Simulation summary

crystal, system, method, remark, VB splitting at K (top two bands) [meV], mean on-site electrostatic potential of the top layer with respect to that of the bottom layer [mV]
a bilayer of MoSSe (S-Mo-Se from the bottom) on MoSSe (Se-Mo-S from the bottom) in AbA BcB stacking, "under a vertical pressure of 2 GPa, sites lettered from the bottom, anions in capitals", rev-vdW-DF2 with spin-orbit coupling, not checked against measurements, 111, -102.7